Computed values

(001)Si/HfSiO4 structure, O atom (bonded to 2 Si at 1.64 Å with an angle of 143°; 4.1 Å from the defect's centre; 0.1 Å into the Si from the interface) at a Si dangling bond (backed by three Si) (charge -1; 0.2 Å into the Si from the interface) in a stack by PBEsol ΔSCF on HSE06 geometries (remark: atoms' shifts narrowly missed their lab check; one small model of the interface) → O 1s binding energy shift with respect to the same atom without the defect -0.30 eV, O 1s binding-energy shift excluding final-state screening, vs. the same atom with no defect -0.29 eV, O 1s ΔBE, final-state part (with defect minus without, same atom) -0.01 eV
In-Ga-Zn oxide (amorphous, 2:2:1 metal atomic ratio), O atom (of a hydroxyl; neighbours Zn at 2.08 Å (which has 4 O), Zn at 2.08 Å (5 O), In at 2.18 Å (5 O); H at 0.988 Å; 0.99 Å from the defect) at interstitial H (charge +1; as a hydroxyl; nearest metals Zn at 2.5 Å, Zn at 2.6 Å, Ga at 2.7 Å, In at 2.7 Å and In at 2.9 Å) by r2SCAN ΔSCF (remark: a learned potential made the glass; without the cell's charged background, about 0.2 eV higher per unit of positive charge) → O 1s core-level binding energy shift relative to the O average in the defect-free film 1.38 eV
pristine AlN(10-10), O atom (bonded to C, and to Al of the surface) of intact adsorbed HCOOH, coverage 1.08 × 10¹⁴ cm⁻² by PBEsol ΔSCF on r2SCAN+rVV10 geometries (remark: not checked against measurements; at best metastable, as a reacted form is lower) → O 1s XPS chemical shift referenced to the O atom bonded to C in the free HCOOH molecule -3.39 eV
alpha-germanium, O–F defect pair (O_{i}–F_{i}), at the measured lattice, charge +1, atom: O with 2 Ge at 1.78 to 1.83 Å, part of the defect by HSE06 ΔSCF on r2SCAN geometries (remark: such values missed their lab check; one k-point can split like atoms by about 0.3 eV) → O 1s binding energy minus that of interstitial oxygen in charge state 0 0.68 eV
ordered Hf0.5Zr0.5O2 (Pc), H–F defect pair (H_{i}–F_{O}), polar orthorhombic phase, Hf and Zr in alternate (001) planes, charge -2, on the O site with 2 Zr at 2.04 to 2.16 Å and 1 Hf at 2.13 Å, atom: O with 2 Hf at 2.05 to 2.14 Å and 2 Zr at 2.06 to 2.88 Å, 2.7 Å from the defect by HSE06 ΔSCF on r2SCAN geometries (remark: such values missed their lab check) → ΔE_B(O 1s) relative to the same site in the perfect lattice -0.70 eV, O 1s XPS chemical shift vs. the mean of all oxygen sites in the defect-free crystal -0.47 eV
a-HfO2/a-InGa3Zn2O8 stack, O atom (bonded to 2 Ga at 1.80 to 1.91 Å and 1 Zn at 1.95 Å; 2.7 Å from the defect's centre; 5.6 Å into the amorphous InGa3Zn2O8 from the interface) at an O vacancy with added N (charge 0; spin moment 1 μB; 6.4 Å into the amorphous InGa3Zn2O8 from the interface) in a stack by HSE06 ΔSCF (remark: atoms' shifts narrowly missed their lab check; one small model of the interface; the mean of any spin-split line) → core-level shift (CLS) of O 1s from its mean binding energy inside the pristine (defect-free) amorphous InGa3Zn2O8 -0.05 eV
HfO2 (monoclinic, (010) orientation) between TiN(001) electrode layers, O atom (bonded to 3 Hf at 1.99 to 2.15 Å; 2.6 Å from the defect's centre; 4.1 Å into the monoclinic HfO2(010) from the electrode's outer plane) at interstitial N (2.1 Å into the monoclinic HfO2(010) from the electrode's outer plane) in a stack by r2SCAN ΔSCF (remark: atoms' shifts narrowly missed their lab check; one small model of the interface; the stack has a lower, rebuilt form; includes a wider rearrangement of the stack; atoms move off their sites; the shift's zero is unsure by a few tenths of an eV) → O 1s binding energy shift referenced to the average in defect-free monoclinic HfO2(010) at 3–5.5 Å from the metal -0.41 eV
InGaZnO4 in a low-density amorphous state at 4.75 g/cm³, O atom (of a hydroxyl; neighbours Zn at 1.91 Å (which has 4 O), In at 2.26 Å (4 O); H at 0.977 Å; 0.98 Å from the defect) at interstitial H (charge -1; as a hydroxyl; nearest metals Zn at 2.3 Å, Ga at 2.3 Å, In at 2.6 Å, In at 2.8 Å and In at 2.8 Å) by r2SCAN ΔSCF (remark: a learned potential made the glass; it may ionize in a larger cell; metals trap two of the electrons, and in HSE06 such forms are almost never as stable as charge +1; includes a lasting rearrangement of the glass; without the cell's charged background, about 0.2 eV higher per unit of positive charge) → O 1s core-level binding energy shift relative to the O average in the defect-free film -0.10 eV
amorphous In-Ga oxide (In:Ga = 1:1), O atom (of a hydroxyl; neighbours Ga at 1.94 Å (which has 4 O), In at 2.15 Å (5 O); H at 0.970 Å; 0.97 Å from the defect) at interstitial H (charge -1; as a hydroxyl; nearest metals Ga at 2.4 Å, In at 2.6 Å, Ga at 2.9 Å, Ga at 3.0 Å and Ga at 3.1 Å) by r2SCAN ΔSCF (remark: a learned potential made the glass; metals trap two of the electrons, and in HSE06 such forms are almost never as stable as charge +1; includes a lasting rearrangement of the glass; without the cell's charged background, about 0.2 eV higher per unit of positive charge) → O 1s core-level binding energy shift relative to the O average in the defect-free film 1.50 eV
indium gallium oxide (amorphous, 2 In per 1 Ga), O atom (of a hydroxyl; neighbours Ga at 1.98 Å (which has 3 O), In at 2.28 Å (5 O), In at 2.30 Å (6 O); H at 1.009 Å; 1.01 Å from the defect) at interstitial H (charge -1; as a hydroxyl; nearest metals Ga at 2.4 Å, In at 2.7 Å, In at 2.8 Å, In at 2.8 Å and In at 3.2 Å) by HSE06 ΔSCF on r2SCAN geometries (remark: a learned potential made the glass; it may ionize in a larger cell; metals trap two of the electrons, and in HSE06 such forms are almost never as stable as charge +1; without the cell's charged background, about 0.2 eV higher per unit of positive charge) → O 1s core-level binding energy shift relative to the O average in the defect-free film 1.21 eV
amorphous In-Ga-Zn oxide (In:Ga:Zn = 3:1:1), O atom (neighbours Ga at 1.81 Å (which has 5 O), In at 2.13 Å (6 O), In at 2.18 Å (6 O)), defect-free, quenched sample 1 by r2SCAN ΔSCF (remark: not checked against measurements; a learned potential made the glass) → O 1s core-level binding energy shift relative to the O average in the defect-free film -0.04 eV
In-Ga-Zn oxide (amorphous, 10:1:1 metal atomic ratio), O atom (of a hydroxyl; neighbours In at 2.08 Å (which has 5 O), In at 2.12 Å (5 O); H at 1.008 Å; 1.01 Å from the defect) at interstitial H (charge -1; as a hydroxyl; nearest metals In at 2.6 Å, In at 2.6 Å, In at 2.8 Å, In at 2.9 Å and In at 3.0 Å) by r2SCAN ΔSCF (remark: a learned potential made the glass; it may ionize in a larger cell; metals trap two of the electrons, and in HSE06 such forms are almost never as stable as charge +1; includes a lasting rearrangement of the glass; without the cell's charged background, about 0.2 eV higher per unit of positive charge) → O 1s core-level binding energy shift relative to the O average in the defect-free film 1.03 eV
β-gallium oxide, H–vacancy defect pair (H_{i}–V_{Ga}), charge -2, on the Ga site with 4 O at 1.84 to 1.87 Å, the Ga site with 4 O at 1.84 to 1.87 Å and the Ga site with 4 O at 1.84 to 1.87 Å, atom: O with 1 H at 0.97 Å and 2 Ga at 1.94 Å, 1.0 Å from the defect by PBEsol ΔSCF on r2SCAN geometries (remark: such values missed their lab check) → ΔE_B(O 1s) relative to the same site in the perfect lattice 0.50 eV, O 1s XPS chemical shift vs. the mean of all oxygen sites in the defect-free crystal 0.28 eV
indium zinc oxide (amorphous, 5 In per 1 Zn), O atom (neighbours In at 2.06 Å (which has 5 O), In at 2.10 Å (5 O), In at 2.18 Å (5 O)), non-defective cell, melt-quench realization 2 by r2SCAN ΔSCF (remark: not checked against measurements; a learned potential made the glass) → O 1s core-level binding energy shift relative to the O average in the defect-free film -0.22 eV
indium zinc oxide (amorphous, 1 In per 3 Zn), O atom (neighbours Zn at 1.95 Å (which has 3 O), Zn at 1.98 Å (4 O), In at 2.09 Å (5 O), In at 2.13 Å (6 O); 2.78 Å from the defect) at an O vacancy (charge 0; the missing O was bonded to 2 In and 2 Zn; nearest metals Zn at 1.6 Å, In at 2.0 Å, Zn at 2.2 Å, In at 2.6 Å and Zn at 2.7 Å) by HSE06 ΔSCF on r2SCAN geometries (remark: not checked against measurements; a learned potential made the glass; it may ionize in a larger cell) → O 1s core-level binding energy shift relative to the O average in the defect-free film -0.41 eV
SiO2 on the polar faces of 4H-SiC, O atom (bonded to 1 C at 1.39 Å and 1 Si at 1.64 Å with an angle of 104°; bonded to the added C; 2.0 Å into the amorphous SiO2 from the interface at the C face (000-1) of 4H-SiC) at interstitial C (charge -1; spin moment 1 μB; 1.8 Å into the amorphous SiO2 from the interface at the C face (000-1) of 4H-SiC) in a stack by HSE06 ΔSCF (remark: atoms' shifts narrowly missed their lab check; one small model of the interface; the mean of any spin-split line) → core-level shift (CLS) of O 1s from its mean binding energy inside the pristine (defect-free) amorphous SiO2 -1.11 eV
SiO2 on Si(001) (model 3), O atom (bonded to 2 Si at 1.60 Å with an angle of 163°; 5.5 Å from the defect's centre; 3.6 Å into the amorphous SiO2 from the interface) at interstitial H (charge +1; 4.8 Å into the amorphous SiO2 from the interface) in a stack by HSE06 ΔSCF (remark: atoms' shifts narrowly missed their lab check; one small model of the interface) → core-level shift (CLS) of O 1s from its mean binding energy inside the pristine (defect-free) amorphous SiO2 0.54 eV
low-cristobalite SiO2 (101) facet terminated by single silanols at 4.9/nm², O atom (in C4H10AlO4; bonded to C and O) of the adsorbed product of the step O-AlMe(OiPr)* + O3 → O-AlMe(OCMe2-OOOH)* (earlier: AlMe2(OiPr) monomer binds at O-H and loses Me as CH4), coverage 0.61 × 10¹⁴ cm⁻² by PBEsol ΔSCF on r2SCAN+rVV10 geometries (remark: not checked against measurements; the product may have lower forms) → O 1s binding energy shift relative to O bonded to O in gas-phase O3 -3.07 eV
hydroxylated α-Al2O3(0001), with 15.3 bridging OH per nm², O atom (in C3H8AlO2; bonded to C and Al; accepting an H bond from O) of the adsorbed product of the step O-AlMe(OiPr)* + H2O → O-Al(OH)(OiPr)* + CH4 (earlier: AlMe2(OiPr) monomer binds at O-H and loses Me as CH4), coverage 0.73 per nm² by r2SCAN ΔSCF on r2SCAN+rVV10 geometries (remark: not checked against measurements; the product may have lower forms) → O 1s core-level shift (CLS) referenced to the O with bonded neighbors C and Al in the free Me2Al(OiPr) molecule -1.90 eV, initial-state part of the O 1s shift (relative to O bonded to C and Al in gaseous AlMe2(OiPr)) -1.13 eV, final-state (screening) part of the O 1s shift (relative to O bonded to C and Al in gaseous AlMe2(OiPr)) -0.77 eV
adsorbate-free Ru(0001), O atom (bonded to 3 Ru of the surface; one of 2 alike) of reacted RuO4 (split into O2Ru (on Ru) and 2 × O (on Ru)), coverage 0.99 × 10¹⁴ cm⁻² by RPBE ΔSCF on r2SCAN+rVV10 geometries (remark: not checked against measurements; other products may be lower) → O 1s core-level shift (CLS) from O bound to Ru in gas-phase RuO4 after conversion to the vacuum scale by adding the adsorbate-free surface's work function -3.95 eV
TiN(111)/orthorhombic Hf0.5Zr0.5O2/TiN(111) stack with 5.6 additional O atoms per nm², O atom (bonded to 1 Hf at 2.03 Å and 3 Ti at 2.12 to 2.15 Å; 3.1 Å from the defect's centre; 1.2 Å outside the electrode's outer plane that the polarization points towards) at Al on Hf's site (3.1 Å into the orthorhombic Hf0.5Zr0.5O2 from the electrode's outer plane that the polarization points towards) in a stack by LAK ΔSCF on r2SCAN geometries (remark: atoms' shifts narrowly missed their lab check; one small model of the interface; the oxide has a head-to-head domain wall; the shift's zero is unsure by a few tenths of an eV) → core-level O 1s binding-energy shift (relative to the mean line 3 to 5.5 Å from the metal in the orthorhombic Hf0.5Zr0.5O2 without the defect) -0.30 eV
cassiterite (tin dioxide), H–N defect pair (H_{i}–N_{O}), charge 0, atom: O with 3 Sn at 2.04 to 2.08 Å, 2.7 Å from the defect by HSE06 ΔSCF on r2SCAN geometries (remark: such values missed their lab check) → O 1s BE shift vs. pristine crystal -0.16 eV
monolayer MoS2 capped with amorphous Al2O3, O atom (bonded to 2 Al at 1.70 to 1.73 Å with an angle of 130°; 1.9 Å into the amorphous Al2O3 from the interface) in a stack by PBEsol ΔSCF on HSE06+D3(BJ) geometries (remark: atoms' shifts narrowly missed their lab check; one small model of the interface) → O 1s core-level shift with respect to the mean binding energy in the a-Al2O3 interior -1.13 eV, initial-state O 1s CLS (vs. a-Al2O3 interior average) -0.97 eV, final-state screening component of the O 1s XPS shift from the mean line in the bulk-like region of the amorphous Al2O3 -0.16 eV
In-Ga-Zn oxide (amorphous, 3:1:2 metal atomic ratio), O atom (of those within 4 Å) whose 1s level changes most at an O vacancy holding two H (charge 0) by HSE06 ΔSCF on r2SCAN geometries (remark: not checked against measurements; a learned potential made the glass; some sites include a lasting rearrangement of the glass) → mean O 1s core-level binding-energy shift over 5 sites (relative to the O mean in the defect-free film) -0.33 eV, O 1s core-level binding energy shift relative to the O average in the defect-free film (minimum over 5 sites) -0.66 eV, highest O 1s core-level shift among 5 sites, relative to the mean O 1s binding energy of the defect-free film 0.18 eV, 1σ spread of the O 1s core-level binding-energy shift over 5 sites 0.34 eV